Computed values

According to GGA-PBEsol, AISe in P42/m, #84 (remark: doubtful: it relaxed to a cell whose proportions differ from the given one's by over 8%) has a hole effective mass mh* harmonically averaged over directions of 0.739 m_e, a C11 of 10.25 GPa, a C12 of 4.37 GPa, a C13 of 2.49 GPa and a C33 of 38.80 GPa.
According to optB88-vdW, Ga2SSe2 in R3m (remark: doubtful: it includes the strain energy of another functional's geometry) has a heat of formation of -0.50 eV per atom.